aluminum nitride [No. 136] by DFT-HSE06 -> calculated band gap 5.20 eV [experimental value: AlN (2H, P63mc): band gap 6.2 eV (direct)]
Hg3CdSb4 [P21] by DFT-r2SCAN -> energy of formation 0.00 eV per atom